compound & case & theory & bond length averaged over the stretching bonds [Å] \\
\hline
OH-terminated α-cristobalite SiO2(101) with 4.9 single Si-OH groups per nm² & band of the O-H stretch of weakly hydrogen-bonded OH bonded to Si (the lower in wavenumber of 2 such; one mode per cell) at the reacting site before the step O-H* + Hf(OEt)4 → O-Hf(OEt)3* + EtOH, 1.6 nm² cell & GGA-PBEsol & 0.984 \\